Calculated properties

With r²SCAN+rVV10, we obtain for substitutional F on the Se site (F_Se) in cristobalite-like germanium diselenide (I-42d, no. 122) a unpaired electrons (charge +1) of 0.0, a unpaired electrons (charge 0) of 1 and a unpaired electrons (charge -1) of 0.0.
With r2SCAN, we obtain for substitutional Mo on the Zn site (Mo_Zn) in zinc(II) oxide (remark: the spin is unsure) a unpaired electrons (charge +4) of 0.0, a unpaired electrons (charge +3) of 1, a unpaired electrons (charge +2) of 2, a local moment on the Mo atom (charge +3, in its PAW sphere) of 0.83 μB and a local moment on the Mo atom (charge +2, in its PAW sphere) of 1.63 μB.
With r2SCAN, we obtain for substitutional Al on the Ti site (Al_Ti) in anatase titania a unpaired electrons (charge +3) of 0.0, a unpaired electrons (charge +2) of 1, a unpaired electrons (charge +1) of 0.0 and a unpaired electrons (charge -1) of 0.0.
With r2SCAN, we obtain for substitutional Cr on the Si site (Cr_Si) in 3C-silicon carbide (F-43m, no. 216) a unpaired electrons (charge +2) of 0.0, a unpaired electrons (charge +1) of 1, a unpaired electrons (charge 0) of 2, a local moment on the Cr atom (charge +1, in its PAW sphere) of 1.11 μB and a local moment on the Cr atom (charge 0, in its PAW sphere) of 1.90 μB.